Simulation summary

crystal, symmetry, functional, remark, bulk modulus K [GPa], expt.
Sc6Os3RuAu2, I4mm, PBEsol, -, 153, -
SrMgNI, P6_3mc, PBEsol, -, 56, -
Rh7Al, Fm-3m, PET-MAD-S 1.6 (machine-learned potential), -, 237, -
Ag2HgGeSe4, I-42m, PBEsol, -, 56, -
Cu2Al2Te3Se, C2, PET-MAD-S 1.6 (machine-learned potential), -, 55, -
SrCaTi2N4, P4mm, PBEsol, -, 137, -
CaMnAs, P4/nmm, HSE06+D3(BJ), doubtful, 67, -
CsRbPtH2, R3m, PBEsol, -, 14, -
SrCdSn2O6, R3, PBEsol, -, 127, -
CaTlSbBr2Cl4, C2, PBEsol, -, 16, -
Lu2Si2O7, Fd-3m, PBEsol, -, 245, -
Ir, R-3m, PET-OMAD-S (machine-learned potential), -, 370, Ir (phase not stated): bulk modulus 355 GPa (measurement temperature between 1 and 300 K)
Au2AgCuIn2, C2, MACE-MPA-0 (machine-learned potential), -, 80, -
MgZnAl, F-43m, PET-OMAD-S (machine-learned potential), -, 58, -
Hg4CdSeTe4, R3m, PET-OMAD-S (machine-learned potential), -, 42, -
half-Heusler YNiBi, F-43m, PET-OMAD-S (machine-learned potential), -, 87, -
Y2In3Ga3N8, P3m1, PET-MAD-S 1.6 (machine-learned potential), -, 141, -
TaAg2, Cmcm, SOGGA, -, 168, -
Al2SSe2, Imm2, rev-vdW-DF2, -, 35, -
Cs2K2ZnBi2, R-3m, PBEsol, -, 11, -
ZrPtPd2, P4/mmm, PBEsol, -, 215, -
ScNi2P2, P-3m1, PET-OMat-S (machine-learned potential), -, 133, -
Sc3In2GaN6, P2/m, r2SCAN, -, 202, -
Li3H2F, Immm, PBE0-1/3+SOC, -, 48, -